Crystal	Space group	measured	Theory	Formation energy [eV/atom]
LiAg(SO4)2	No. 14	-	DFT-r2SCAN	-1.27
I3Cl	No. 59	-	r²SCAN+rVV10	-0.14
MgRh2H2	No. 139	-	DFT-r2SCAN	-0.19
SrCdNbN3	Cc	-	DFT-r2SCAN	-0.84
HfWSi	P-62m	-	rev-vdW-DF2	-0.50
LiBeBO3	No. 9	-	DFT-r2SCAN	-2.66
CrB-type NbB	Cmcm	-	DFT-r2SCAN	-0.85
SnO	No. 63	SnO (P4/nmm): formation enthalpy = -285.8 kJ/mol (298 K)	r²SCAN+rVV10	-1.36
Ni5SiB2	No. 140	-	DFT-r2SCAN	-0.36
Zr2TiNbSb2	P-4m2	-	DFT-r2SCAN	-0.69
BaF	P4/nmm	-	vdW-DF3-opt2	-2.95
ZrCl3	C2/m	ZrCl3 (phase not stated): formation enthalpy = -170.7 kcal/mol (298 K)	r²SCAN+rVV10	-2.11